With r2SCAN meta-GGA, we obtain for Hf2CN (space group P4/mmm) (remark: doubtful: it includes the strain energy of another functional's geometry) a mixing energy relative to HfC and HfN in the Fm3̄m structure of -74.99 meV per atom.
With r2SCAN meta-GGA, we obtain for Hf₄C₃N (space group Pm3̄m) (remark: doubtful: it includes the strain energy of another functional's geometry) a mixing energy relative to HfC and HfN in the Fm3̄m structure of -66.70 meV per atom.